{"formula": "GaAl2Ag3S6", "sg": "#157", "xc": "WC", "remark": "doubtful: it includes the strain energy of another functional's geometry", "enthalpy of mixing ΔH_mix from the P3m1 end members AgAlS2 and AgGaS2 [meV per atom]": 1.238}